Formula	Space group	Method	ΔHf [eV per atom]
RbTlZn2Sb2	P-3m1	r²SCAN	-0.3